With one-shot HSE06 on r²SCAN+rVV10 orbitals and geometries, we obtain for a free-standing (112) slab of tetragonal (P42/nmc) ZrO2 with 8 cation layers (HCl adsorbed on both surfaces at 3 per 37 Å² each, indexed to lattice parameters 3.6, 3.6 and 5.2 Å) (remark: this method missed its lab check; it may have no barrier to the lower form; sensitive to the arrangement of H; only metastable; the k-mesh can miss a band edge) an ionization energy from the bulk VBM averaged over both surfaces of 9.51 eV. Calculations on a freestanding Hf0.5Zr0.5O2 membrane with (111) faces and 2 cation layers, derived from the polar oIII polymorph (Pca2_1) (polar axis [001], Hf planes alternating with Zr planes, adsorbed F⁻ (positive face) and F on O sites (negative face), each at a coverage of 1 per 45 Å²) with r²SCAN+rVV10 (remark: not checked against measurements; the k-mesh can miss a band edge) yield an ionization potential E_vac − E_VBM at the positively polarized surface of 7.57 eV, an IP (P⁻ surface) of 7.03 eV, an electron affinity (positive polarization face) of 3.32 eV, an electron affinity of the negative polar surface of 2.79 eV and a calculated band gap (counting any surface states) of 4.25 eV. Calculations on a free-standing (101) slab of tetragonal (P42/nmc) HfO2 with 4 cation layers (indices based on a 3.6 × 3.6 × 5.2 Å unit cell, bare surfaces) with HSE06 on r²SCAN+rVV10 geometries (remark: this method missed its lab check; the k-mesh can miss a band edge) yield an ionization energy from the bulk VBM averaged over both surfaces of 8.36 eV.